Calculated properties

compound	symmetry	system	functional	surface energy [J/m²]
ZrTaO4 (zirconium tantalum oxide)	P2_1/c, monoclinic	(001) surface plane, O termination above O and ZrTa	DFT (r2SCAN)	1.38
Co-Ga-Al compound Co3Ga2Al	P4/mmm, tetragonal	(100) surface plane, half a plane of Ga2Al termination above 3 Co	DFT (r2SCAN)	2.51